Compound  Space group  Theory  Single-crystal elastic constant C33 [GPa]  Single-crystal elastic constant C44 [GPa]  Hill-averaged Poisson ratio  Longitudinal sound speed in the polycrystalline material [km s⁻¹]  Aggregate shear-wave velocity V$_{S}$ [km s⁻¹]  Θ$_{D}$ (elastic) [K]  experiment
RuRh$_{4}$  I4/m  DFT (PBEsol)  495.6  229.4  0.246  6.634  3.852  534.9  Rh0.8Ru0.2 (alloy, Fm-3m): Debye temperature = 454.7 K (calorimetric, from 1.4 to 4.2 K data, low-temperature specific heat)
BaAgSn  P4/nmm  PBEsol+SOC  55.22  12.16  0.297  2.995  1.610  171.8  -